a free-standing (100) film of 6 cation layers cut from monoclinic (P21/c) Hf0.5Zr0.5O2, Hf and Zr in alternate planes, with 2 NH3 taken up on each face per 27 Å² cell by one-shot HSE06 on r2SCAN+rVV10 orbitals and geometries (remark: this method missed its lab check; sensitive to the arrangement of H; the k-mesh can miss a band edge) => depth of the bulk valence band maximum below the average of the two surface vacuum levels 5.19 eV
aqueous conversion of [Zn(C6H5O7)(H2O)3]⁻ (octahedral, singlet, ligand bound by 1 alcohol OH and 2 carboxyl O, protonated at coordinated alcohol O) to [Zn(C6H5O7)(H2O)4]⁻ (octahedral, singlet, ligand bound by 1 alcohol OH and 1 carboxyl O, protonated at coordinated alcohol O), balanced by liquid water; ligand, in any protonation state: citrate by PBE0-D3(BJ)/SMD//B3LYP-D4 with no outer waters (remark: not checked against measurements) => Gibbs energy change under standard-state conditions at 25 °C 19.4 kJ/mol
O_i near the a-Al₂O₃/a-InGaZn₄O₇ interface, 0.3 Å into the amorphous Al2O3 from interface 2, bonded to 1 Al + 1 O at charge 0, bonded to 2 Al + 1 Ga at charge -2 by DFT-HSE06 (remark: one site in one model; a metastable level; not converged with the cell's size; this method missed its lab check) => thermodynamic charge-state transition energy (0/-1) measured from the valence band top of amorphous InGaZn₄O₇ 1.86 eV, trap depth below the conduction band of amorphous InGaZn₄O₇, 0/-1 transition 0.62 eV, thermodynamic charge-state transition energy (0/-1) measured from the valence band top of amorphous Al₂O₃ 1.94 eV, trap depth below the conduction band of amorphous Al₂O₃, 0/-1 transition 3.50 eV, thermodynamic charge-state transition energy (-1/-2) measured from the valence band top of amorphous InGaZn₄O₇ 1.45 eV, trap depth below the conduction band of amorphous InGaZn₄O₇, -1/-2 transition 1.03 eV
Ge (Fd-3m) with Tl on 0.781% of the Ge sites (3.4×10²⁰ cm⁻³), periodic array of neutral dopants, at the undoped r2SCAN lattice, no spin-orbit coupling, conduction band edge taken at L by LAK on r2SCAN geometries (remark: the same calculation in HSE06 missed its lab check) => ΔEBM (pristine host, rigid-band model, equal hole density) 0.406 eV, optical mass m_opt of the pristine host in the rigid-band approximation (RBA) at equivalent hole doping 0.279 mₑ, unscreened Drude plasma frequency of the pure host with equivalent rigid-band hole doping 1.30 eV
Si(110), with one H on each top Si atom, reaction Si-H* + BCl3 → Si-BCl2* + HCl, 1.25 nm² cell by HSE06-D3(BJ)//r2SCAN+rVV10 (remark: r2SCAN+rVV10 missed its lab check on barriers) => ETS − EIS, with the adsorbed state as initial state (IS) 1.91 eV, energy of the transition state with respect to the separated reactants 1.54 eV
Al7 N8 Sc1 in #8, N-site As (AsN), atomically ordered alloy, substitution at the 2a Wyckoff site, 4 neighbouring Al atoms, average site–Al distance 1.94 Å, atoms exchanged with the pure elements by rev-vdW-DF2 with HSE06 band edges (remark: not checked against measurements) => formation energy ΔEf with the Fermi level at the center of the bandgap 4.24 eV, q minimizing the formation energy E_f(q) at EF = Eg/2 above the VBM 0.00 e
bcc W, Ag at a substitutional site (AgW) by DFT-PBEsol (remark: this method missed its lab check) => ΔEf at a hydrostatic volume change ΔV/V0 = -1.5% 24 meV, ΔEf at a hydrostatic volume change ΔV/V0 = +1.5% -29 meV, ΔEf at -2% biaxial strain in the (110) plane 18 meV, ΔEf at +2% biaxial strain in the (110) plane -66 meV, strain-induced shift in formation energy, uniaxial stress along [100], ε = -1% -3 meV, strain-induced shift in formation energy, uniaxial stress along [100], ε = +1% -18 meV
prereaction complex for gas-phase formation of MoO(OOSi(OSiH₃)₃)Cl₃ and HCl from MoOCl₄ and Si(OOH)(OSiH₃)₃, singlet; second reactant: a molecular model of a hydroperoxide; surface modeled: silica by ωB97X-D3(BJ) => entropy relative to the separated reactants at 298 K and 1 bar -184.8 J/(mol K), Hirshfeld fragment charge (first reactant) -0.04 e